First-principles data

uncovered (111) face of rhodium, surface Rh atom (bonded to 9 Rh, and to C of the adsorbate; level with the adsorbate-free surface's top heavy atom; one of 3 alike) beside intact adsorbed CH3, adsorbed at a surface density of 1.01 × 10¹⁴ per cm²
functional: r²SCAN+rVV10
shortest bond length Rh-Rh: 2.66 Å
longest bond length Rh-Rh: 2.72 Å
bond length Rh-C (to the adsorbate): 2.23 Å